crystal & symmetry & case & functional & remark & result \\
\hline
reaction star-C4* → CCC* + C* on Al/Ir-terminated IrAl(110) & - & star-C4: three bare carbon atoms around a fourth & harmonic transition-state theory on optB88-vdW//rev-vdW-DF2 & the same calculation in rev-vdW-DF2 missed its lab check on barriers & log₁₀ of the forward rate constant k$_f$ (s⁻¹) at 200 °C 5.9; log₁₀ of the forward rate constant k$_f$ (s⁻¹) at 300 °C 7.2; log₁₀ of the forward rate constant k$_f$ (s⁻¹) at 400 °C 8.1; base-10 logarithm of the per-site reverse rate constant in s⁻¹ at 300 °C and unit coverages 0.0 \\
w-GaN with 12.5% Ge and 4.17% compensating vacancies on the cation sublattice & - & unstressed, one Ga$_{40}$Ge$_6$N$_{48}$ SQS, uniform polarity inversion across the flat-layer hexagonal state & LDA & the same calculation in r2SCAN+rVV10 missed its lab check; real films switch at far lower fields & intrinsic coercive field from max. dE/dP along the path, forward switching 37.8 MV/cm; backward-switching intrinsic E$_c$, from the steepest gradient of the energy–polarization path 36.3 MV/cm \\
CCHCHCHCHO adsorbed on Rh(211) & - & - & RPBE//rev-vdW-DF2 & the same calculation in rev-vdW-DF2 missed its lab check & energy of formation from CH$_4$(g), H$_2$O(g) and H$_2$(g) 6.50 eV \\
one Ru atom on a free-standing trigonal-prismatic (1H) WSe$_2$ monolayer missing one Se atom from its upper face & - & - & HSE06+rVV10 on r2SCAN+rVV10 geometries & the same calculation in r2SCAN+rVV10 missed its lab check & E$_{bind}$ at the most favourable binding site, free-atom reference, positive when bound 4.79 eV; relative energy of the permeation transition state (reference: isolated atom) -0.69 eV; most favorable site energy, adatom on the perfect sheet as reference -2.84 eV; energy at the through-sheet saddle point with respect to an adatom on the defect-free sheet 1.25 eV \\
aqueous cleavage of the Si-Si bond of Si(OSiH3)2(SiH3)-SiH3 (a cluster model of silicon under its native oxide) by HF & - & 3 added explicit waters, c(etchant) = 1 mol/L, along the associative path & ωB97M-V/SMD//B3LYP-D4 & this method missed its lab check & reactant complex (RC) electronic energy relative to infinitely separated reactants -20.2 kJ/mol; E$_{el}$(TS1) − E$_{el}$(separated reactants) for Si–F bond formation with 2 H transfers -12.2 kJ/mol; electronic energy change on forming the intermediate adduct from the isolated reactants -17.9 kJ/mol; electronic energy of the second transition state relative to the separated reactants (Si-Si breaks and 2 H transfers) 12.1 kJ/mol; electronic energy of the product complex relative to the isolated reactants -155.1 kJ/mol \\
the gas-phase dissociative ionization e⁻ + Pt(cod) → Pt + cod⁺ + 2 e⁻ & - & cod: 1,5-cyclooctadiene & PBE0-D3(BJ)//ωB97X-D3(BJ) & not checked against measurements; a ground state's spin is unsure & thermodynamic energy threshold E$_{thr}$ at 0 K 10.86 eV \\
cubic nickel monoaluminide (NiAl) & Pm$\bar{3}$m & substrate-free layer, 1.29 nm thick, parallel to the (100) plane, 9 atomic planes, Al termination on each side, ordered H adsorption on the top surface at 6.1 atoms nm⁻², [010] transport at 300 K & r2SCAN & not checked against measurements & ballistic conductance per unit width at E − E$_F$ = -0.2 eV 14.6 G₀/nm; ballistic conductance per unit width at E − E$_F$ = -0.1 eV 14.1 G₀/nm; ballistic conductance per unit width at E − E$_F$ = +0.1 eV 13.6 G₀/nm; ballistic conductance per unit width at E − E$_F$ = +0.2 eV 13.5 G₀/nm \\
I adlayer on the mixed Hf/N-terminated HfN(100) surface & - & surface cell area 1.03 nm² & optB88-vdW//rev-vdW-DF2 & not checked against measurements; the program warned about an electronic state & integral formation energy per adsorbate at 7.8 nm⁻², referred to gaseous I2 -2.11 eV \\
gallium monoarsenide (GaAs) & - & Co incorporated on the Ga sublattice, defect charge -1, spin moment 3 μ$_B$, concentration 1·10²⁰ cm⁻³, neglecting scattering by free electrons and holes & PBEsol (partly with r2SCAN force constants) + T-matrix and Boltzmann transport & the same calculation in r2SCAN missed its lab check on dopants that give free carriers; leaves out scattering by the defect's spin or reorientation; the change in the bonds probably reaches beyond the atoms calculated & κ$_L$ (300 K, defect mass perturbation only) 35.6 W/(m K) \\
encounter complex in the gas-phase addition reaction of MoO$_2$F$_2$ with HCHO yielding Mo(HCOO)(OH)F$_2$ & - & multiplicity = 1 & ωB97X-D3(BJ) & - & S − S(separated reactants) at 298 K and 1 bar -145.1 J/(mol K); Mo–O distance for the extra bond between the two reactants 2.34 Å; bond order (Mayer) of the additional Mo···O bonding interaction between the reactants 0.27; Σq_Hirshfeld (atoms of reactant 1) -0.21 e \\
amorphous Al$_2$O$_3$ with a surface OH density of 7.2 nm⁻² & - & C atom (bonded to H and 2 C; one of 5 alike) of intact adsorbed benzaldehyde, at a coverage of 0.90/nm² & r2SCAN ΔSCF on r2SCAN+rVV10 geometries & not checked against measurements; one small patch, and a learned potential made the glass; the surface is metastable, as it has a lower form & initial-state part of the C 1s shift (relative to C bonded to H and 2 C in gaseous benzaldehyde, 1.39 and 1.39 Å from its heavy neighbours) 0.77 eV \\
the aqueous cleavage of the Ga-N bond of Ga(OH)2(H2O)-NH2 (a cluster model of GaN) by acid hydrolysis with H3O⁺ & - & 3 further explicit waters, etchant at 1 mol/L, hydrolysis & ωB97M-V/SMD//B3LYP-D4 & this method missed its lab check; the metal has fewer neighbors than in many solids, so may react far more easily than its film; the metal may hold too few waters; ωB97M-V's barriers on metals are below measured ones & gas-phase electronic component of the free-energy barrier at 25 °C 42.7 kJ/mol; continuum solvation correction ΔΔG_solv to the free-energy barrier at 25 °C 7.5 kJ/mol; ΔZPE‡ at 25 °C -7.1 kJ/mol; ΔH$_{therm}$ contribution to ΔG‡(25 °C) 0.4 kJ/mol; −TΔ‡S (25 °C) -1.9 kJ/mol \\